DFT results

At the r²SCAN level, a (210) slab of orthorhombic MgGaAl intermetallic (#62) shows a surface energy σ of 0.71 J m-2.
According to r²SCAN, the (0001) surface of Fe6CoGe (R3m) has a surface energy σ of 2.06 J m-2.